Simulation summary

According to DFT-r2SCAN, CaPd6Si4 [P-6m2] has a permittivity at 633 nm (ε1) of -1.2 and a permittivity at 633 nm (ε2) of 14.
According to DFT-r2SCAN, the Ni-Cu-Sn compound NiCuSn<sub>2</sub> [Pmma] has a permittivity at 633 nm (ε1) of -9.7 and a permittivity at 633 nm (ε2) of 17.
At the r²SCAN+rVV10 level, the Ba-Au-Bi compound BaAuBi<sub>3</sub> [Pmn2<sub>1</sub>] shows a permittivity at 633 nm (ε1) of -1.5 and a permittivity at 633 nm (ε2) of 21.
According to DFT-r2SCAN, LaPt2CuGa2 [Cmmm] has a permittivity at 633 nm (ε1) of -4.7 and a permittivity at 633 nm (ε2) of 12.
According to r²SCAN+rVV10, Ni<sub>2</sub>AsSe<sub>2</sub> [P6<sub>3</sub>/mmc] has a permittivity at 633 nm (ε1) of 2.2 and a permittivity at 633 nm (ε2) of 27.
At the DFT-r2SCAN level, Ba3Mg7In2 [P2/m] shows a permittivity at 633 nm (ε1) of -6.0 and a permittivity at 633 nm (ε2) of 16.
According to DFT-r2SCAN, the Sc-Pd-Zn compound Sc<sub>3</sub>Pd<sub>5</sub>Zn [P6<sub>3</sub>/mcm] has a permittivity at 633 nm (ε1) of 0.35 and a permittivity at 633 nm (ε2) of 11.
According to r²SCAN+U, the strontium americium vanadium oxide SrAmVO<sub>4</sub> [I4mm] has a permittivity at 633 nm (ε1) of 2.5 and a permittivity at 633 nm (ε2) of 0.25.
According to r²SCAN+rVV10, the barium calcium platinum antimonide Ba<sub>2</sub>CaPt<sub>4</sub>Sb<sub>3</sub> [P-4m2] has a permittivity at 633 nm (ε1) of 1.2 and a permittivity at 633 nm (ε2) of 13.
According to DFT-r2SCAN, TbMn2Si2 [I4/mmm] has a permittivity at 633 nm (ε1) of 2.5 and a permittivity at 633 nm (ε2) of 18.
According to DFT-r2SCAN, the Cr-Os compound Cr<sub>5</sub>Os [P4/mmm] has a permittivity at 633 nm (ε1) of 21 and a permittivity at 633 nm (ε2) of 34.
According to DFT-r2SCAN, tr6-calcium disilicide has a permittivity at 633 nm (ε1) of 15 and a permittivity at 633 nm (ε2) of 10.
According to DFT-r2SCAN, the La-Ir-Pd-Cu compound La<sub>2</sub>IrPdCu [P4/nmm] has a permittivity at 633 nm (ε1) of 5.1 and a permittivity at 633 nm (ε2) of 20.
At the DFT-r2SCAN level, the La-Cu-Ga-Al compound La<sub>2</sub>CuGaAl<sub>6</sub> [P4mm] shows a permittivity at 633 nm (ε1) of -3.3 and a permittivity at 633 nm (ε2) of 28.
According to DFT-r2SCAN, the Y-Mg-Cu compound YMg<sub>2</sub>Cu<sub>4</sub> [I4/mmm] has a permittivity at 633 nm (ε1) of -12 and a permittivity at 633 nm (ε2) of 11.
At the DFT-r2SCAN level, the La-Pd-Pt-Ga compound La<sub>2</sub>PdPt<sub>3</sub>Ga<sub>4</sub> [P-4m2] shows a permittivity at 633 nm (ε1) of -6.6 and a permittivity at 633 nm (ε2) of 13.
According to DFT-r2SCAN, the Sr-Ni-Ga compound Sr<sub>2</sub>Ni<sub>5</sub>Ga<sub>4</sub> [Fmmm] has a permittivity at 633 nm (ε1) of -6.4 and a permittivity at 633 nm (ε2) of 12.
At the DFT-r2SCAN level, ordered PdIn<sub>0.75</sub>Al<sub>0.25</sub> [R3] shows a permittivity at 633 nm (ε1) of -4.8 and a permittivity at 633 nm (ε2) of 22.
According to DFT-r2SCAN, the yttrium rhodium palladium germanide Y<sub>2</sub>Rh<sub>3</sub>PdGe<sub>4</sub> [P-4m2] has a permittivity at 633 nm (ε1) of -4.4 and a permittivity at 633 nm (ε2) of 13.
According to DFT-r2SCAN, the Co-Ir compound CoIr<sub>3</sub> [P4/mmm] has a permittivity at 633 nm (ε1) of -24 and a permittivity at 633 nm (ε2) of 38.
At the DFT-r2SCAN level, BaMgGa3 [Cmcm] shows a permittivity at 633 nm (ε1) of 2.1 and a permittivity at 633 nm (ε2) of 18.
According to DFT-r2SCAN, W2Ga5 [P4/mbm] has a permittivity at 633 nm (ε1) of 2.3 and a permittivity at 633 nm (ε2) of 24.
According to DFT-r2SCAN, the Nb-V-Al compound NbV<sub>2</sub>Al<sub>2</sub> [C2/m] has a permittivity at 633 nm (ε1) of 1.7 and a permittivity at 633 nm (ε2) of 23.
According to DFT-r2SCAN, Sc5Sn3Se [P63/mcm] has a permittivity at 633 nm (ε1) of 5.0 and a permittivity at 633 nm (ε2) of 20.
According to DFT-r2SCAN, the Rh-Zn-Ga compound Rh<sub>5</sub>Zn<sub>4</sub>Ga [P4/mmm] has a permittivity at 633 nm (ε1) of 0.02 and a permittivity at 633 nm (ε2) of 13.
According to DFT-r2SCAN, the Fe-Rh compound Fe<sub>4</sub>Rh [I4/mmm] has a permittivity at 633 nm (ε1) of 2.6 and a permittivity at 633 nm (ε2) of 22.
According to DFT-r2SCAN, the Lu-Os-Ag compound Lu<sub>2</sub>OsAg [Fm-3m] has a permittivity at 633 nm (ε1) of -4.2 and a permittivity at 633 nm (ε2) of 13.
At the DFT-r2SCAN level, the Pd-Pt-Zn compound Pd<sub>2</sub>Pt<sub>6</sub>Zn [P4<sub>2</sub>/mnm] shows a permittivity at 633 nm (ε1) of -20 and a permittivity at 633 nm (ε2) of 20.
According to DFT-r2SCAN, TaW6Mo [P4/mmm] has a permittivity at 633 nm (ε1) of 0.18 and a permittivity at 633 nm (ε2) of 26.
According to DFT-r2SCAN, the Ca-Pd-Ga compound Ca<sub>2</sub>Pd<sub>3</sub>Ga<sub>4</sub> [Cmce] has a permittivity at 633 nm (ε1) of -12 and a permittivity at 633 nm (ε2) of 13.
According to DFT-r2SCAN, the Ca-Fe-Al compound CaFeAl<sub>3</sub> [Pm-3m] has a permittivity at 633 nm (ε1) of 16 and a permittivity at 633 nm (ε2) of 14.
At the DFT-r2SCAN level, the Zr-W-Rh compound Zr<sub>6</sub>WRh<sub>5</sub> [Immm] shows a permittivity at 633 nm (ε1) of -1.9 and a permittivity at 633 nm (ε2) of 21.